tetragonal Mn3MoCo4 in I4/mmm | DFT (PBEsol) (remark: doubtful) | energy of formation -0.04 eV per atom